Simulation summary

amorphous As₄₀Ge₁₈Se₄₂ | r2SCAN+rVV10 (remark: a learned potential made the glass) | average Born effective charge of As: 0.44 e | average Born effective charge of Ge: 2.20 e | average Born effective charge of Se: -1.34 e
amorphous Si₂₁Te₇₉ | r2SCAN+rVV10 (remark: a learned potential made the glass; this method failed its lab check; its conductivities tend to be low) | vibrational thermal conductivity at 600 K in the Allen–Feldman model: 0.116 W m⁻¹ K⁻¹
amorphous Al₀.₇₃Sc₀.₂₇O₁.₅ | r2SCAN (remark: a learned potential made the glass) | low-frequency dielectric constant: 11.444
amorphous Sn₀.₃₉In₀.₂₂Zn₀.₂₂Al₀.₁₇O₁.₅₈₅ | r2SCAN+rVV10 (remark: a learned potential made the glass) | average Born effective charge of Al: 2.88 e | average Born effective charge of In: 3.25 e | average Born effective charge of O: -2.04 e | average Born effective charge of Sn: 3.97 e | average Born effective charge of Zn: 2.18 e
amorphous Si₀.₅₈Sr₀.₂₃Ta₀.₁₉O₁.₈₆₅ | HSE06 (remark: a learned potential made the glass) | calculated electronic band gap taking tail states into account: 5.279 eV
amorphous Si₀.₉₅B₀.₀₅O₁.₉₇₅ | r2SCAN+rVV10 (remark: a learned potential made the glass; this method failed its lab check; its conductivities tend to be low) | vibrational thermal conductivity at 600 K in the Allen–Feldman model: 1.16 W m⁻¹ K⁻¹
amorphous Si₀.₃₆H₀.₂₇B₀.₂₁N₀.₁₆ (2.413 g/cm3) | r2SCAN+rVV10 (remark: a learned potential made the glass) | cv (harmonic, 100 K): 0.248 J/(g K) | cv (harmonic, 150 K): 0.426 J/(g K) | cv (harmonic, 200 K): 0.593 J/(g K) | cv (harmonic, 250 K): 0.741 J/(g K) | cv (harmonic, 300 K): 0.868 J/(g K) | cv (harmonic, 400 K): 1.06 J/(g K)
amorphous O₀.₇₁₄₃Nb₀.₂₈₅₇, tungsten at the niobium position, mean value for the sites sampled | HSE06 (remark: this method failed its lab check; a learned potential made the glass; the carrier often lies away from the defect) | E(0/2-) - E_VBM: 3.97 eV | E_CBM - E(0/2-): 0.34 eV | E(+/2-) - E_VBM: 3.94 eV | E_CBM - E(+/2-): 0.37 eV